First-principles data

AgBrI$_{2}$Sr (C2) was studied in r²SCAN, where its lowest optical phonon frequency at Γ (imaginary shown as negative) equals 14.03 cm⁻¹, its mean high-frequency relative permittivity equals 3.899 and its isotropically averaged refractive index n(λ → ∞) equals 1.975.

CdI$_{4}$Li$_{2}$ (P$\bar{4}$2m) was studied in GGA-PBEsol, where its lowest optical phonon frequency at Γ (imaginary shown as negative) equals 39.01 cm⁻¹, its mean high-frequency relative permittivity equals 3.896, its isotropically averaged refractive index n(λ → ∞) equals 1.974 and its birefringence Δn (n$_{e}$ − n$_{o}$) equals -0.005.

Within GGA-PBEsol, Mg$_{2}$P$_{4}$SiSn (I$\bar{4}$) is found to have a lowest optical phonon frequency at Γ (imaginary shown as negative) of 96.27 cm⁻¹, a mean high-frequency relative permittivity of 9.204 and an isotropically averaged refractive index n(λ → ∞) of 3.034.

Within GGA-PBEsol, SnHgS2 (P-3m1) is found to have a lowest optical phonon frequency at Γ (imaginary shown as negative) of 13.92 cm⁻¹.

CaGeMg (P4/nmm) was studied in HSE, where its lowest optical phonon frequency at Γ (imaginary shown as negative) equals 111.5 cm⁻¹.

Cu$_{2}$Pt (P$\bar{3}$m1) was studied in CHGNet 0.3.0 (machine-learned potential), where its lowest optical phonon frequency at Γ (imaginary shown as negative) equals 68.71 cm⁻¹.

Within GGA-PBEsol, Ca$_{2}$GeSe$_{4}$Sn (P2/m) (-0.75% biaxial strain in the (001) plane) is found to have a lowest optical phonon frequency at Γ (imaginary shown as negative) of 42.80 cm⁻¹.

Cd$_{2}$RuSc$_{2}$ (I4/mmm) (on the lattice of Sc2RuZn2) was studied in GGA-PBEsol, where its lowest optical phonon frequency at Γ (imaginary shown as negative) equals 121.8 cm⁻¹.

CaGe$_{2}$Se$_{4}$Sr (P2/m) (-2.4% biaxial strain in the (001) plane) was studied in r²SCAN, where its lowest optical phonon frequency at Γ (imaginary shown as negative) equals -25.04 cm⁻¹, its mean high-frequency relative permittivity equals 9.353 and its isotropically averaged refractive index n(λ → ∞) equals 3.058.

AuIr$_{4}$PdZn$_{6}$ (I4/mmm) was studied in GGA-PBEsol, where its lowest optical phonon frequency at Γ (imaginary shown as negative) equals 64.51 cm⁻¹.

AsCd$_{3}$ClI$_{2}$ (Pm) was studied in MACE-MPA-0 (machine-learned potential), where its lowest optical phonon frequency at Γ (imaginary shown as negative) equals 26.81 cm⁻¹.

CsLi$_{2}$RbTe$_{2}$ (P4mm) was studied in GGA-PBEsol, where its lowest optical phonon frequency at Γ (imaginary shown as negative) equals 52.94 cm⁻¹, its mean high-frequency relative permittivity equals 4.715, its isotropically averaged refractive index n(λ → ∞) equals 2.171 and its birefringence Δn (n$_{e}$ − n$_{o}$) equals -0.101.

Cs$_{2}$I$_{4}$InNa (P2/m) (+2% biaxial strain in the (001) plane) was studied in r²SCAN, where its lowest optical phonon frequency at Γ (imaginary shown as negative) equals 14.96 cm⁻¹, its mean high-frequency relative permittivity equals 3.359 and its isotropically averaged refractive index n(λ → ∞) equals 1.833.

Within GGA-PBEsol, TaMoPt2 (Cmmm) is found to have a lowest optical phonon frequency at Γ (imaginary shown as negative) of 89.26 cm⁻¹, an electron-phonon coupling parameter of 0.503 and an electron MFP at 300 K of 5.726 nm.

Within r²SCAN, AlInRb$_{2}$S$_{4}$ (P2/m) is found to have a lowest optical phonon frequency at Γ (imaginary shown as negative) of 63.33 cm⁻¹, a mean high-frequency relative permittivity of 4.902 and an isotropically averaged refractive index n(λ → ∞) of 2.214.

GaBiSe4 (Cmmm) was studied in LDA, where its lowest optical phonon frequency at Γ (imaginary shown as negative) equals -80.72 cm⁻¹.

Within HSE, RuCu2Ti (F-43m) is found to have a lowest optical phonon frequency at Γ (imaginary shown as negative) of 163.5 cm⁻¹.

Al$_{2}$MoRh$_{3}$ (P4/mmm) was studied in SevenNet-l3i5 (machine-learned potential), where its lowest optical phonon frequency at Γ (imaginary shown as negative) equals 87.62 cm⁻¹.

Within r²SCAN, Cd$_{5}$S$_{2}$Se$_{3}$ (R3m) is found to have a lowest optical phonon frequency at Γ (imaginary shown as negative) of 24.90 cm⁻¹.

HgNiSn$_{2}$Y (I$\bar{4}$m2) was studied in SOGGA, where its lowest optical phonon frequency at Γ (imaginary shown as negative) equals -36.80 cm⁻¹.

Within HISS, Sr2N2Cl (C2/c) is found to have a lowest optical phonon frequency at Γ (imaginary shown as negative) of 89.73 cm⁻¹.

Within PET-MAD-S 1.6 (machine-learned potential), Al$_{3}$As$_{3}$GaSb (P3m1) (-2.4% biaxial strain in the (0001) plane) is found to have a lowest optical phonon frequency at Γ (imaginary shown as negative) of 47.18 cm⁻¹.

Hf2ZrPb3 (Cmmm) was studied in HISS, where its lowest optical phonon frequency at Γ (imaginary shown as negative) equals 57.95 cm⁻¹.

NbPt$_{2}$ (Immm) (-0.8% biaxial strain in the (001) plane) was studied in PET-MAD-S 1.6 (machine-learned potential), where its lowest optical phonon frequency at Γ (imaginary shown as negative) equals 101.8 cm⁻¹.

AsCo$_{2}$S$_{2}$Sb (P2$_{1}$) was studied in HSE, where its lowest optical phonon frequency at Γ (imaginary shown as negative) equals 132.6 cm⁻¹.

Ge$_{2}$HfO$_{8}$Ti (Cm) was studied in r²SCAN, where its lowest optical phonon frequency at Γ (imaginary shown as negative) equals 101.1 cm⁻¹.

Cu$_{2}$SSe$_{3}$SiZn (Cm) (+1.6% biaxial strain in the (001) plane) was studied in PBE0, where its lowest optical phonon frequency at Γ (imaginary shown as negative) equals 68.73 cm⁻¹.

CdAlSbSe (R3m) (-1% biaxial strain in the (0001) plane) was studied in CAM-B3LYP, where its lowest optical phonon frequency at Γ (imaginary shown as negative) equals 51.62 cm⁻¹.

Within GGA-PBEsol, LiPSr (P$\bar{6}$m2) (+1.2% biaxial strain in the (11-20) plane) is found to have a lowest optical phonon frequency at Γ (imaginary shown as negative) of 118.2 cm⁻¹.

MgAg2SnSe4 (I-4) was studied in r²SCAN, where its lowest optical phonon frequency at Γ (imaginary shown as negative) equals 23.67 cm⁻¹, its average κ$_{L}$ at 300 K equals 0.689 W/(m·K), its c-axis lattice thermal conductivity at 300 K equals 0.673 W/(m·K) and its isotopically pure lattice thermal conductivity κ$_{pure}$ at 300 K, averaged over x, y and z equals 0.690 W/(m·K).

CdCu$_{2}$S$_{2}$Te$_{2}$Ti (Fmm2) (at 2 GPa) was studied in r²SCAN, where its lowest optical phonon frequency at Γ (imaginary shown as negative) equals 44.42 cm⁻¹.

Al$_{5}$C$_{3}$N (P6$_{3}$mc) (+1% biaxial strain in the (0001) plane) was studied in GGA-PBEsol, where its lowest optical phonon frequency at Γ (imaginary shown as negative) equals 80.68 cm⁻¹, its mean high-frequency relative permittivity equals 7.341 and its isotropically averaged refractive index n(λ → ∞) equals 2.709.